Calculated properties

[GGA-PBEsol] InGa3Al2P2As4 in P1: volume = 22.7 Å³ per atom
[GGA-PBEsol] ordered LiCaAs0.5Sb0.5 in P4mm: calculated band gap E_g = 0.80 eV
[rev-vdW-DF2] FeBrI in R3m: D_calc = 5.352 g/cm3, average nearest-neighbor distance = 2.684 Å, unit-cell edge length a = 3.827 Å, lattice parameter c = 19.27 Å, mean distance between the iron site and the 6 closest atoms = 2.706 Å
[GGA-PBEsol] In in Im-3m: D_calc = 7.398 g/cm3, average nearest-neighbor distance = 3.223 Å, unit-cell edge length a = 3.722 Å, mean distance between the indium site and the 8 closest atoms = 3.223 Å [measured: In (distorted cubic close-packed, I4/mmm): density = 7.29 g/cm³ (298 K)]
[PBEsol0] ordered In0.8Al0.2As in R3m: calculated band gap E_g = 1.09 eV
[GGA-PBEsol] ilmenite-type LiTaO3 in R-3: lowest q = 0 optical phonon frequency ν_opt (minus sign if imaginary) = 116.0 cm⁻¹
[PBE+SOC] TaC in P-6m2, on the lattice of MoC: calculated band gap E_g = 0.00 eV
[GGA-PBE] IrNi3Ge2Si2 in Pm: shortest center-to-vertex distance in the Si coordination polyhedron = 2.293 Å, distance from Si to its farthest first-shell neighbor = 2.774 Å
[GGA-PBE] TiPtSi2 in Pmn21, -0.75% biaxial strain in the (001) plane: unit-cell edge length a = 4.012 Å, lattice constant b = 5.615 Å, lattice parameter c = 5.149 Å, D_calc = 8.564 g/cm3, average nearest-neighbor distance = 2.555 Å, shortest center-to-vertex distance in the Ti coordination polyhedron = 2.632 Å
[GGA-PBE] IrNi7Ge2Si6 in Pm, +3% biaxial strain in the (001) plane, other dimensions held: near-Fermi-level density of states (DOS, window half-width ≈ 0.4 eV) = 0.321 states/eV per atom, energy relative to the unstrained structure = 25.77 meV per atom, mean in-plane normal stress in the tension-positive convention = 9.848 GPa
[GGA-PBEsol] Sn6CO in P312: D_calc = 7.223 g/cm3, average nearest-neighbor distance = 2.426 Å, unit-cell edge length a = 5.946 Å, lattice parameter c = 5.559 Å, mean distance between the tin site and the 2 closest atoms = 2.444 Å
[GGA-PBE] InP2N3 in Cm: mean distance between the phosphorus site and the 3 closest atoms = 1.680 Å